{"compound": "Ti3Ta2NbRu6", "space_group": "P-3m1", "system": "Zr substituting for Ta, 1 in 8", "method": "r2SCAN", "substitution energy [eV]": -0.59}
{"compound": "tetragonal perovskite CsSrCl3", "method": "TPSS", "computed energy gap [eV]": 5.58}
{"compound": "BaSn3", "system": "slab cut parallel to the (0001) plane, thickness ≈ 8 Å, Pb substituted for the outermost Sn", "method": "PBEsol", "avg. NN distance rNN [Å]": 3.256, "separation of the outermost nuclei along the surface normal [Å]": 5.511, "separation between a replacement atom and the closest atom in the rest of the thin film [Å]": 3.300}
{"compound": "YAuSi", "space_group": "P-6m2", "system": "(11-20) surface, 6.4 Å film", "method": "HSE06", "remark": "doubtful: it includes the strain energy of another functional's geometry", "E_surf [J/m^2]": 1.51}
{"compound": "Ta2NbSbO10", "space_group": "Cm, no. 8", "system": "N substitutional on O (N_{O}) (site 2 of 8), N doping level: 5%", "method": "PBE0", "computed widest DOS gap near the Fermi level EF [eV]": 3.120, "computed energy of the lowest unoccupied state relative to the highest occupied state [eV]": 3.120, "net magnetic moment of the simulation cell (spin only) [μ_B]": 1, "highest spin moment of any atom [μ_B]": 0.573}
{"compound": "SrBi2O6", "space_group": "P-31m", "system": "Ru substituting for Bi, 6.25% Ru", "measured": "undoped SrBi2O6 (P-31m): optical gap = 2.0 eV (diffuse reflectance)", "method": "HSE06", "computed widest DOS gap near the Fermi level EF [eV]": 2.308, "computed energy of the lowest unoccupied state relative to the highest occupied state [eV]": 2.308, "net magnetic moment of the simulation cell (spin only) [μ_B]": 3, "highest spin moment of any atom [μ_B]": 1.791}
{"compound": "beta-Y2Si2O7", "system": "Mn substituting for Y, 1 in 6", "method": "PBEsol", "substitution energy [eV]": 6.36}
{"compound": "ZrPdAg", "space_group": "I4mm, no. 107", "system": "(110) facet, 4.9 Å slab", "method": "r2SCAN", "workfunction [eV]": 4.10}
{"compound": "Hf4Sb2AsP", "space_group": "P-3m1", "system": "(11-20) surface, 3.8 Å film", "method": "PBEsol", "electronic density of states near the Fermi level (within about 0.2 eV) [states/eV per atom]": 0.596}
{"compound": "Ag2HgSnS2Se2", "space_group": "P1, no. 1", "method": "WC", "remark": "doubtful: it includes the strain energy of another functional's geometry", "E_form [eV atom⁻¹]": -0.19}
{"compound": "RbHS", "space_group": "R3m, no. 160", "system": "(11-20) facet, 15.5 Å slab", "method": "optB86b-vdW", "ionization potential (IP) [eV]": 4.75}
{"compound": "C14 Laves phase BaMg2", "system": "(10-10) facet, 11.3 Å slab", "method": "N12", "electronic density of states near the Fermi level (within about 0.2 eV) [states/eV per atom]": 0.969}
{"compound": "HfCoSi", "space_group": "Pnma, no. 62", "method": "r2SCAN+rVV10", "computed energy gap [eV]": 0.00}
{"compound": "YInGaN3", "space_group": "P21, no. 4", "system": "(001) facet, 10.6 Å slab", "method": "PBEsol", "electron affinity (EA) [eV]": 2.44}
{"compound": "Zr2AuAg", "space_group": "I4/mmm, no. 139", "system": "(100) facet, 10.6 Å slab", "method": "HISS", "electronic density of states near the Fermi level (within about 0.2 eV) [states/eV per atom]": 0.889}
{"compound": "LiLa2FeO6", "space_group": "R-3", "method": "mBEEF", "remark": "not the ground state", "highest spin moment of any atom [μ_B]": 2.429}
{"compound": "CsAgS3", "space_group": "C2/c, no. 15", "system": "(010) facet, 12.9 Å slab", "method": "MACE-MPA-0 (machine-learned potential)", "E_surf [J/m^2]": 0.13}
{"compound": "Zr2ZnAl", "system": "slab cut parallel to the (010) plane, film thickness ~8 Å, plane indexed on the ordered lattice, Mg replacing the outermost Al atoms", "method": "r2SCAN", "workfunction [eV]": 3.33}
{"compound": "PtAu8Ag6", "space_group": "R-3, no. 148", "method": "vdW-DF2", "electronic density of states near the Fermi level (within about 0.4 eV) [states/eV per atom]": 0.270}
{"compound": "NbPtCu4", "space_group": "F-43m, no. 216", "system": "Au substitutional on Cu (Au_{Cu}), on 1 of 16 sublattice sites", "method": "HISS", "electronic density of states near the Fermi level (within about 0.4 eV) [states/eV per atom]": 0.344}
{"compound": "YFe4As2", "space_group": "P42/mnm, no. 136", "system": "(100) facet, 10.7 Å slab", "method": "HSE06", "electronic density of states near the Fermi level (within about 0.2 eV) [states/eV per atom]": 0.264, "degree of spin polarisation around EF [%]": -25.14, "highest spin moment of any atom [μ_B]": 2.975}
{"compound": "NiAg2Cu5", "space_group": "Pmmm, no. 47", "system": "neutral Ni-site vacancy (V_{Ni}), pure-element reservoirs, 32-atom supercell", "method": "r2SCAN", "defect formation energy [eV]": 1.08}
{"compound": "Mo6CoPt", "space_group": "P4/mmm, no. 123", "system": "neutral Mo-site vacancy (V_{Mo}) (next to 8 Mo and 4 Pt), 32-atom simulation cell", "method": "PBEsol+DMFT", "maximum long-time d-shell magnetic moment in the paramagnetic phase [μ_B]": 0.460, "highest instantaneous on-site magnetic moment of the d electrons [μ_B]": 1.776}
{"compound": "AuCu8", "space_group": "I4/mmm", "system": "(110) surface, 10.9 Å film", "method": "r2SCAN", "avg. NN distance rNN [Å]": 2.506, "separation of the film's two opposite outermost atomic planes [Å]": 9.149, "smallest interatomic separation [Å]": 2.479}